Simulation summary

ordered Hf<sub>0.5</sub>Ti<sub>0.5</sub>Sn in P4/mmm, at the lattice parameters of HfTiAl<sub>2</sub>
functional: GGA-PBEsol
computed E<sub>gap</sub>: 0.00 eV

Li<sub>2</sub>PdSb in F-43m
functional: DFT-LDA
computed E<sub>gap</sub>: 0.00 eV

HfZrTa<sub>2</sub>Ge<sub>2</sub> in I4mm, uniaxial strain ∥ [110]: +1%, transverse dimensions constant
functional: HSE
computed E<sub>gap</sub>: 0.00 eV

isokite (CaMgPO<sub>4</sub>F)
functional: HSE
computed E<sub>gap</sub>: 7.69 eV

Al<sub>2</sub>B<sub>3</sub>N<sub>5</sub> in R3m, 5 GPa
functional: HSE
computed E<sub>gap</sub>: 4.03 eV

ordered Sn<sub>0.25</sub>Ge<sub>0.75</sub>S<sub>2</sub> in P-4
functional: r²SCAN50
computed E<sub>gap</sub>: 5.96 eV

Ti<sub>3</sub>RuZnCd in I4/mmm
functional: HSE
computed E<sub>gap</sub>: 0.00 eV

HfZrTiSe<sub>6</sub> in P312, 0.5 GPa
functional: r²SCAN+SOC
remark: doubtful: the gap is so narrow that the bands may be crossed or inverted
computed E<sub>gap</sub>: 0.12 eV

Ga<sub>4</sub>S<sub>4</sub>TeSe in Imm2, at the lattice parameters of Al<sub>4</sub>S<sub>4</sub>TeSe
functional: HISS
computed E<sub>gap</sub>: 3.37 eV

PtCu in P4/nmm
functional: HSE
computed E<sub>gap</sub>: 0.00 eV

NaLi<sub>2</sub>P in Fm-3m
functional: HSE12
computed E<sub>gap</sub>: 2.35 eV

YIn2AlN4 in Cmmm
functional: WC
computed E<sub>gap</sub>: 0.47 eV

ScGaO<sub>2</sub>Se in P4mm
functional: HISS
computed E<sub>gap</sub>: 2.70 eV

SrSb<sub>2</sub> in P2<sub>1</sub>/m
functional: HSE
remark: doubtful
computed E<sub>gap</sub>: 0.40 eV

KSeO<sub>2</sub>F in P2<sub>1</sub>/m, +1.6% uniaxial strain parallel to [100]
functional: GW (G0W0 from r²SCAN)
computed E<sub>gap</sub>: 7.13 eV

Rb<sub>2</sub>ZrCl<sub>2</sub>Br<sub>4</sub> in C2/m, at the lattice parameters of Rb<sub>2</sub>TiCl<sub>2</sub>Br<sub>4</sub>
functional: HISS
computed E<sub>gap</sub>: 4.48 eV